Calculated properties

the reaction MoO2(acac)2(g) + 2 O2(g) → Mo(s) + 10 CO(g) + 7 H2(g), acac: acetylacetonate / RPBE//rev-vdW-DF2 (remark: this method missed its lab check, putting depositions too far uphill) / electronic reaction energy ΔEr: 5.48 eV / thermodynamic driving force as ΔG of reaction at 200 °C, each gas at 1 bar: -6.06 eV / thermodynamic driving force as ΔG of reaction at 300 °C, each gas at 1 bar: -8.05 eV / thermodynamic driving force as ΔG of reaction at 400 °C, each gas at 1 bar: -10.05 eV
reaction Ru(dmbd)(CO)3(g) + 1/2 (CH3)3CNH2(g) → Ru(s) + 3/2 dmbd(g) + 3/2 CO2(g) + 1/2 HCN(g), dmbd: 2,3-dimethylbutadiene / r2SCAN+rVV10//rev-vdW-DF2 (remark: this method missed its lab check, putting depositions too far uphill) / electronic reaction energy ΔEr: 0.94 eV / thermodynamic driving force as ΔG of reaction at 200 °C, each gas at 1 bar: -0.43 eV / thermodynamic driving force as ΔG of reaction at 300 °C, each gas at 1 bar: -0.70 eV / thermodynamic driving force as ΔG of reaction at 400 °C, each gas at 1 bar: -0.96 eV